[r²SCAN] interstitially N-doped Σ9 (114)[11̄0] symmetric tilt GB of bcc Mo, 0.21 nm² of boundary per N atom, tensile test along the boundary normal at T = 0 K, in-plane lattice constants held fixed, 36-site bicrystal, shortest in-plane dimension 4.5 Å, boundary separation 14 Å (remark: not checked against measurements; usually a few % past an instability): theoretical tensile strength (peak normal stress) = 31.6 GPa
[r²SCAN] nickel monoaluminide (space group Pm3̄m, cubic), under [110] uniaxial tensile stress (remark: this method missed its lab check; in r2SCAN an instability sets in before the peak): theoretical tensile strength, taken at the first true-stress peak = 28.3 GPa, ideal strength normalized by Young's modulus = 0.127
[RPBE] silicon (space group Fd3̄m, cubic), ordered Al-for-Si substitution (1 per 16 Si sites), charge-neutral Si₁₅Al cell with F4̄3m symmetry, under [111] uniaxial tensile stress, remaining stresses zero (remark: not checked against measurements; earlier instabilities weren't tested): theoretical tensile strength, taken at the first true-stress peak = 17.5 GPa, engineering strain corresponding to the ideal tensile strength = 18.6 %, relative change in ideal tensile strength (ITS) compared with the undoped material = -4.9 %
[PBEsol] aluminum nitride (space group P6₃mc, hexagonal), ordered Mn-for-Al substitution (1 per 8 Al sites), wurtzite, charge-neutral Al₇MnN₈ supercell, space group P3m1, uniaxial tension along [0001], other stress components relaxed (remark: not checked against measurements; earlier instabilities weren't tested): theoretical tensile strength, taken at the first true-stress peak = 38.5 GPa, engineering strain corresponding to the ideal tensile strength = 17.5 %, relative change in ideal tensile strength (ITS) compared with the undoped material = -6.4 %
[r²SCAN] gallium nitride (space group P6₃mc, hexagonal), wurtzite, [0001] tension under constant 2 GPa hydrostatic tensile stress, other stress components relaxed, stress and strain relative to the hydrostatic state (remark: not checked against measurements): theoretical tensile strength, taken at the first true-stress peak = 32.1 GPa, engineering strain corresponding to the ideal tensile strength = 13.2 %
[r²SCAN] WC (space group P-6m2), WC-type structure, in tension along [2-1-10], other stresses relaxed (remark: this method missed its lab check): theoretical tensile strength, taken at the first true-stress peak = 68.8 GPa, ideal strength normalized by Young's modulus = 0.107
[RPBE] ruthenium aluminide (space group Pm3̄m, cubic), under [211] uniaxial tensile stress (remark: the same calculation in r2SCAN missed its lab check; in r2SCAN an instability sets in before the peak): theoretical tensile strength, taken at the first true-stress peak = 23.0 GPa
[HSE06 on r²SCAN geometries] Al2O3 (space group R-3c), corundum-type structure, in tension along [10-11], other stresses relaxed (remark: the same calculation in r2SCAN missed its lab check): estimated ideal tensile strength σ_ideal at the r2SCAN peak-stress strain = 30.7 GPa
[r²SCAN] germanium (space group Fd3̄m, cubic), under [221] uniaxial tensile stress (remark: this method missed its lab check): theoretical tensile strength, taken at the first true-stress peak = 14.4 GPa, ideal strength normalized by Young's modulus = 0.100
[HSE06 on r²SCAN geometries] carbon (space group Fd3̄m, cubic), under [110] uniaxial tensile stress (remark: the same calculation in r2SCAN missed its lab check; in r2SCAN an instability sets in before the peak): estimated ideal tensile strength σ_ideal at the r2SCAN peak-stress strain = 133.5 GPa
[RPBE] AlAs (space group F-43m), in tension along [110], other stresses relaxed (remark: the same calculation in r2SCAN missed its lab check): theoretical tensile strength, taken at the first true-stress peak = 13.2 GPa
[HSE06 on r²SCAN geometries] ZrO2 (space group P42/nmc), tetragonal structure, in tension along [001], other stresses relaxed (remark: the same calculation in r2SCAN missed its lab check; in r2SCAN an instability sets in before the peak): estimated ideal tensile strength σ_ideal at the r2SCAN peak-stress strain = 16.9 GPa
[r²SCAN] Ir (space group Fm-3m), in tension along [111], other stresses relaxed (remark: this method missed its lab check; in r2SCAN an instability sets in before the peak): theoretical tensile strength, taken at the first true-stress peak = 50.3 GPa, ideal strength normalized by Young's modulus = 0.075
[PBEsol] silica (space group P3₁21, trigonal), α-quartz structure, uniaxial tension along [21̄1̄3], all other stress components relaxed (remark: the same calculation in r2SCAN missed its lab check; the indices depend on the axes' setting, which may be turned 180° about c from the usual one; the crystal gives way abruptly): theoretical tensile strength, taken at the first true-stress peak = 44.8 GPa
[PBEsol] titanium disilicide (space group Fddd, orthorhombic), C54 crystal, b axis shortest and c longest, stretched parallel to [101], all but the axial stress relaxed (remark: the same calculation in r2SCAN missed its lab check): theoretical tensile strength, taken at the first true-stress peak = 22.7 GPa
[r²SCAN] Ru (space group Fm-3m), in tension along [111], other stresses relaxed (remark: this method missed its lab check; in r2SCAN an instability sets in before the peak): theoretical tensile strength, taken at the first true-stress peak = 52.0 GPa, ideal strength normalized by Young's modulus = 0.085